First-principles data

* Ni1 Si1 Ta1 (100) surface (Pnma, no. 62), 12.3 Å film: r²SCAN+SOC D(E) averaged from about 0.2 eV below to about 0.2 eV above E$_F$ 0.765 states/eV per atom
* Cd1 Se2 Te3 Zn4 (11$\bar{2}$0) surface (R3m, no. 160), 6.3 Å film: HSE06 electron affinity 3.37 eV
* CuCdZn2O4 (P3m1), F substituting for O (next to 3 Cd and 1 Cu), 6.25% F: r2SCAN D(E) averaged from about 0.4 eV below to about 0.4 eV above E$_F$ 0.228 states/eV per atom, spin polarisation of the electronic states near the Fermi level -60.21 %, total spin magnetic moment of the cell 3.008 μ_B, max. atomic spin moment m$_s$ 0.546 μ_B
* Cu1 Gd1 O1 Se1 (P4/nmm, no. 129): PBEsol max. atomic spin moment m$_s$ 6.830 μ_B